* boundary diffusion of Pd in fcc Ir along the Σ11 (113)[1-10] symmetric tilt boundary: RPBE (remark: the same calculation in r2SCAN missed its lab check) segregation energy from its most stable site in bulk Ir (negative if bound) -0.23 eV